{"compound": "Ag3Mg2USe6", "space_group": "No. 12", "method": "r2SCAN", "modulus of the U atomic spin moment with SO coupling [μB]": 1.32}
{"compound": "Na2Sr3NpO6", "space_group": "No. 12", "method": "r2SCAN", "modulus of the Np atomic spin moment with SO coupling [μB]": 2.49}
{"compound": "Fr3Mn2I8", "space_group": "No. 166", "method": "r2SCAN+U+rVV10", "modulus of the Mn atomic spin moment with SO coupling [μB]": 4.39, "net spin moment with SOC [μB per formula unit]": 9.03}
{"compound": "Fe3Pd2Pt2", "space_group": "C2/m", "method": "r2SCAN", "modulus of the Fe atomic spin moment with SO coupling [μB]": 3.24, "modulus of the Pd atomic spin moment with SO coupling [μB]": 0.22, "modulus of the Pt atomic spin moment with SO coupling [μB]": 0.40, "net spin moment with SOC [μB per formula unit]": 10.60}
{"compound": "AgSnH2F8", "space_group": "No. 2", "method": "r2SCAN+rVV10", "modulus of the Ag atomic spin moment with SO coupling [μB]": 0.58}
{"compound": "MnPoI6", "space_group": "P-31m", "method": "r2SCAN+U+rVV10", "modulus of the Mn atomic spin moment with SO coupling [μB]": 4.63}
{"compound": "Ca2MnIr2", "space_group": "No. 15", "method": "r2SCAN", "modulus of the Mn atomic spin moment with SO coupling [μB]": 3.62, "net spin moment with SOC [μB per formula unit]": 0.30}
{"compound": "TlCuMn2Cl8", "space_group": "P-3", "method": "r2SCAN+U+rVV10", "modulus of the Cu atomic spin moment with SO coupling [μB]": 0.71, "modulus of the Mn atomic spin moment with SO coupling [μB]": 4.16, "net spin moment with SOC [μB per formula unit]": 8.00}